{"compound": "cubic Y2O3", "space_group": "Ia-3", "system": "N on O's site next to Si on Y's site, charge +4, C1 symmetry, atom: the defect's N, with 2 O, 1 Si and 2 Y as neighbours", "method": "r²SCAN", "Einstein frequency along the stiffest axis (all other atoms fixed) [cm⁻¹]": 818, "ν̃_E (intermediate-stiffness axis, all other atoms fixed) [cm⁻¹]": 559, "lowest vibrational wavenumber from the single-atom partial Hessian (all other atoms frozen) [cm⁻¹]": 531}
{"compound": "sinoite (Si₂N₂O)", "system": "Al_Si-F_O, charge 0, C1 symmetry, atom: the defect's Al, with 3 N and 1 F as neighbours", "method": "HSE06 at r²SCAN's lattice", "Einstein frequency along the stiffest axis (all other atoms fixed) [cm⁻¹]": 586}
{"compound": "o-HfO₂", "space_group": "Pca2₁, orthorhombic", "system": "Ti_Hf-Hᵢ, charge -3, C1 symmetry, atom: the defect's H, with 2 Hf and 5 O as neighbours", "method": "r²SCAN", "Einstein frequency along the stiffest axis (all other atoms fixed) [cm⁻¹]": 1549, "ν̃_E (intermediate-stiffness axis, all other atoms fixed) [cm⁻¹]": 1395, "lowest vibrational wavenumber from the single-atom partial Hessian (all other atoms frozen) [cm⁻¹]": 1042}
{"compound": "zinc-blende GaAs", "space_group": "F4̄3m, cubic", "system": "O_As-Hᵢ, charge 0, C3v symmetry, atom: the defect's H, with 1 Ga as neighbours", "method": "r²SCAN", "remark": "the cell may be too small", "Einstein frequency along the stiffest axis (all other atoms fixed) [cm⁻¹]": 2078, "ν̃_E (intermediate-stiffness axis, all other atoms fixed) [cm⁻¹]": 443, "lowest vibrational wavenumber from the single-atom partial Hessian (all other atoms frozen) [cm⁻¹]": 441}
{"compound": "zinc-blende ZnSe", "space_group": "F4̄3m, cubic", "system": "P_Se, charge -1, Td symmetry, atom: the defect's P, with 4 Zn as neighbours", "method": "r²SCAN", "Einstein frequency along the stiffest axis (all other atoms fixed) [cm⁻¹]": 335, "ν̃_E (intermediate-stiffness axis, all other atoms fixed) [cm⁻¹]": 335, "lowest vibrational wavenumber from the single-atom partial Hessian (all other atoms frozen) [cm⁻¹]": 335}
{"compound": "cubic diamond (C)", "system": "S_C-S_C, charge -1, Cs symmetry, atom: the defect's S, with 6 C and 1 S as neighbours", "method": "HSE06 at r²SCAN's lattice", "Einstein frequency along the stiffest axis (all other atoms fixed) [cm⁻¹]": 790}
{"compound": "c-In₂O₃", "system": "Si_In-Ti_In, charge +2, C1 symmetry, atom: the defect's Si, with 4 O as neighbours", "method": "r²SCAN", "Einstein frequency along the stiffest axis (all other atoms fixed) [cm⁻¹]": 583, "ν̃_E (intermediate-stiffness axis, all other atoms fixed) [cm⁻¹]": 564, "lowest vibrational wavenumber from the single-atom partial Hessian (all other atoms frozen) [cm⁻¹]": 527}
{"compound": "wurtzite AlN", "space_group": "P63mc", "system": "B on Al's site next to S on N's site, charge -1, Cs symmetry, atom: the defect's B, with 3 N and 2 Al as neighbours", "method": "HSE06 at r²SCAN's lattice", "largest wavenumber from the one-atom partial Hessian (rest of the 72-site supercell frozen, one k-point) [cm⁻¹]": 691}
{"compound": "h-BN", "space_group": "P6₃/mmc, hexagonal", "system": "Al_B-C_B, at the measured lattice, charge +1, C1 symmetry, atom: the defect's C, with 3 N as neighbours", "method": "RPBE", "Einstein frequency along the stiffest axis (all other atoms fixed) [cm⁻¹]": 1248}
{"compound": "theta-Al2O3", "space_group": "C2/m", "system": "N on O's site next to N on O's site, charge +2, at a 3-fold site of O, Ci symmetry, atom: the other of the defect's two N, with 1 N and 2 Al as neighbours", "method": "r²SCAN", "Einstein frequency along the stiffest axis (all other atoms fixed) [cm⁻¹]": 1095, "ν̃_E (intermediate-stiffness axis, all other atoms fixed) [cm⁻¹]": 644, "lowest vibrational wavenumber from the single-atom partial Hessian (all other atoms frozen) [cm⁻¹]": 442}
{"compound": "4H-SiC", "system": "Mg_Si-Cᵢ, 4H polytype, charge -1, Cs symmetry, atom: the defect's C, with 1 C, 2 Si and 1 Mg as neighbours", "method": "r²SCAN", "Einstein frequency along the stiffest axis (all other atoms fixed) [cm⁻¹]": 1372, "ν̃_E (intermediate-stiffness axis, all other atoms fixed) [cm⁻¹]": 544, "lowest vibrational wavenumber from the single-atom partial Hessian (all other atoms frozen) [cm⁻¹]": 468}
{"compound": "2H-WSe₂", "system": "Cl_Se-Hᵢ, 2H polytype, at the measured lattice, charge 0, Cs symmetry, atom: the defect's Cl, with 1 H, 2 W and 2 Se as neighbours", "method": "r²SCAN", "Einstein frequency along the stiffest axis (all other atoms fixed) [cm⁻¹]": 270, "ν̃_E (intermediate-stiffness axis, all other atoms fixed) [cm⁻¹]": 241, "lowest vibrational wavenumber from the single-atom partial Hessian (all other atoms frozen) [cm⁻¹]": 236}
{"compound": "bixbyite Sc₂O₃", "system": "Al_Sc-V_O, charge +2, C1 symmetry, atom: the defect's Al, with 5 O as neighbours", "method": "PBEsol at r²SCAN's lattice", "remark": "the structure may be metastable in r2SCAN", "Einstein frequency along the stiffest axis (all other atoms fixed) [cm⁻¹]": 446}
{"compound": "rutile GeO₂", "system": "Si_Ge-V_Ge, charge -2, C1 symmetry, atom: the defect's Si, with 6 O as neighbours", "method": "RPBE at r²SCAN's lattice", "Einstein frequency along the stiffest axis (all other atoms fixed) [cm⁻¹]": 514}
{"compound": "cubic CaF₂", "system": "O_F-O_F, charge 0, D2h symmetry, atom: the other of the defect's two O, with 1 O and 4 Ca as neighbours", "method": "r²SCAN", "Einstein frequency along the stiffest axis (all other atoms fixed) [cm⁻¹]": 578, "ν̃_E (intermediate-stiffness axis, all other atoms fixed) [cm⁻¹]": 439, "lowest vibrational wavenumber from the single-atom partial Hessian (all other atoms frozen) [cm⁻¹]": 227}
{"compound": "HfZrO4", "space_group": "Pc", "system": "Ga on Hf's site next to Si on Hf's site, polar orthorhombic phase, Hf and Zr in alternate (001) planes, charge -1, C1 symmetry, atom: the defect's Si, with 4 O as neighbours", "method": "r²SCAN", "Einstein frequency along the stiffest axis (all other atoms fixed) [cm⁻¹]": 649, "ν̃_E (intermediate-stiffness axis, all other atoms fixed) [cm⁻¹]": 624, "lowest vibrational wavenumber from the single-atom partial Hessian (all other atoms frozen) [cm⁻¹]": 542}